Calculated properties

compound; space group; case; functional; remark; result
amorphous phase of In-Ga-Zn-O with 3:2:1 cation stoichiometry; -; "O atom (neighbours Ga at 1.85 Å (which has 4 O), Zn at 1.95 Å (4 O), In at 2.14 Å (6 O); 2.57 Å from the defect) at interstitial H (charge -1; as H on metal; nearest metals In at 1.8 Å, Ga at 2.0 Å, Zn at 2.0 Å, Ga at 2.8 Å and Ga at 3.1 Å)"; r2SCAN ΔSCF; "not checked against measurements; a learned potential made the glass; usually not the lowest form at this charge; without the cell's charged background, about 0.2 eV higher per unit of positive charge"; EB(O 1s) − ⟨EB(O 1s, defect-free film)⟩ -0.36 eV
cubic Y2O3; Ia-3, #206; nitrogen-on-oxygen substitution adjacent to a germanium-on-yttrium substitution (NO–GeY), charge +1, C1 symmetry, local vibrational mode: the highest of 4; HSE06 at r2SCAN's lattice; its lab check passed, but had no case like this; harmonic frequency 677 cm-1
ligand loss from adsorbed Ti(CH3CH(CH3)O)3 to adsorbed Ti(CH3CH(CH3)O)2 plus adsorbed CH3CH(CH3)O on the Si/Ti-terminated (0001) surface of Ti5Si3; -; -; optB88-vdW//rev-vdW-DF2; "this method puts whole depositions too far uphill; the program warned about an electronic state"; ΔE_rxn (species adsorbed separately) -0.58 eV
amorphous Ga-Zn-O with Ga:Zn = 1:1; -; "O atom (bonded to 1 Ga and 2 Zn; 3.41 Å from the defect) at an O vacancy holding two H (charge +2; as one H on metal and a hydroxyl; the missing O was bonded to 2 Ga and 1 Zn; nearest metals Ga at 1.8 Å, Zn at 2.2 Å, Ga at 2.9 Å, Zn at 3.1 Å and Ga at 3.2 Å)"; r²SCAN; "not checked against measurements; a learned potential made the glass; without the cell's charged background, about 0.2 eV higher per unit of positive charge; with the core hole its sign may differ"; "initial-state ΔBE(O 1s) vs. the O mean in the defect-free film -0.64 eV; O 1s binding energy shift in the initial-state approximation, relative to the same atom without the defect 0.10 eV"
bare ZrN(100); -; ordered monolayer of the phosphonic acid C8H19O3P (R-PO(OH)2 → RPO3H* + ½ H2, R = octyl), 4.77 molecules per nm², 1 per cell; rev-vdW-DF2; not checked against measurements; "reaction energy per molecule relative to the uncoated surface and gas-phase molecules (negative = favorable) -4.44 eV; area-normalized reaction energy with respect to the uncoated substrate and the vapor (negative values favorable) -21.2 eV/nm²; work function of the surface without the monolayer 2.73 eV"
interfacial Ru in a coherent heterostructure of Cu(111) and two h-BN layers; -; optimal segregation site, A = 0.66 nm² per solute, coincidence lattice of 1:1 surface meshes, azimuthal rotation 0°, BN strained by 0.7% and 0.7%; r2SCAN+rVV10; an idealized interface, with no sites tried inside the BN; "shortest Ru-Cu distance from the solute 2.51 Å; net Bader charge of the Ru solute -0.21 e; Hirshfeld-partitioned magnetic moment of solute Ru 0.00 μ_B; atomic volume of the Ru solute (Voronoi) 11.6 Å3"
cubic In2O3; -; indium-site vacancy adjacent to a gallium-on-indium substitution (VIn–GaIn), -1 charge state, on the indium site with 6 oxygen neighbors between 2.13 and 2.23 Å; r²SCAN; -; "Bader charge of one In atom 4.6 Å from the defect center 1.95 e; Bader charge of one In atom 5.1 Å from the defect center 1.89 e"
Mo substituting for one Si atom at a depth of 4.6 Å in Si/Ti-terminated C54-TiSi2(131); -; c > b > a cell setting; BEEF-vdW on rescaled rev-vdW-DF2 geometries; the same calculation in rev-vdW-DF2 missed its lab check on pure metals; energy to replace one silicon atom with molybdenum using the elemental solids as reservoirs 1.69 eV
breaking of the Zr-O bond in a cluster model of ZrO2, Zr(OH)3-OZr(OH)3, on reaction with OH⁻ in the aqueous phase; -; hydrolysis reaction, 6 additional explicit waters, etchant concentration 1 mol/L; r2SCAN-D4/SMD//B3LYP-D4; "this method missed its lab check; the change with temperature is unreliable; the metal has fewer neighbors than in many solids, so may react far more easily than its film; the metal may hold too few waters; ωB97M-V's barriers on metals are below measured ones; forms with a further bridge, which can be much lower, were left out"; per-bond log10 TST rate (rate in s⁻¹) for 1 M etchant at T = 80 °C 6.8
transition state for the gas-phase ligand-exchange reaction ZrCl4 + SiF4 → ZrCl3F + SiClF3; -; on the singlet potential energy surface; ωB97X-D3(BJ); -; "imaginary frequency magnitude 83 cm-1; net charge of the first reactant fragment from Hirshfeld population analysis 0.14 e"
Al_Sn in free-standing puckered monolayer SnS; -; -; HSE; "a lower bound, as the guest's own compounds aren't counted; not checked against measurements"; "defect formation energy in the neutral charge state, Sn-rich limit, bulk fcc Al as the Al reservoir -0.48 eV; defect formation energy in the neutral charge state, S-rich limit, bulk fcc Al as the Al reservoir -1.30 eV"
thermal ALD of ScSi on Sc/Si-terminated ScSi(010) (axes c < a < b) from Sc(acac)3, then SiCl4, then H2; -; doses: 10 Pa for 2 s then 100 Pa for 10 s then 100 Pa for 10 s, with 5 s purges, acac: acetylacetonate; a mean-field microkinetic model on rev-vdW-DF2 (worse than guessing on published processes); "this model missed its lab check; the model has no silicide that is richer in Si; the precursor already loosens a ligand as it lands; the model has no sink for the precursor's carbon, so any that stays limits growth; some by-products' volatility is assumed; saturation is unsure, as dense layers rebuild the surface; no growth of ScSi, with solid Sc2O3 favoured; that may be false, as this functional puts deposition too far uphill"; "net growth per cycle of scandium at a deposition temperature of 300 °C 0.00 atoms/nm²; net growth per cycle of scandium at a deposition temperature of 400 °C 0.00 atoms/nm²"